DFT results

freestanding 2H-MoS2 (monolayer, 2% biaxial tensile strain) with one adsorbed F atom; HSE (remark: such sites, shapes and spins missed their lab check); vertical height of F above the outermost atomic layer of the monolayer, charge state 0 1.61 Å; Bader partial charge on the F atom, cell charge 0 -0.57 e; total spin magnetisation (q = -1) 0.0 Bohr magnetons; nearest-neighbour F–S distance in charge state -1 2.46 Å; vertical height of F above the outermost atomic layer of the monolayer, charge state -1 1.65 Å; Bader partial charge on the F atom, cell charge -1 -0.75 e